Calculated properties

tetragonal Ti3Ni2In intermetallic (P4/mmm); Meep, on r2SCAN; wire grid polarizer contrast ratio at 365 nm 35.4 dB; transmission of the wire grid at 365 nm 65 %
Li4Ni3Ti3Nb2O16 (P1), gap: HSE06, wavelength: 365, period: 100, width: 30, height: 150; Meep, on r2SCAN+U with the gap of HSE06; wire grid polarizer contrast ratio at 365 nm 0.1 dB; transmission of the wire grid at 365 nm 96 %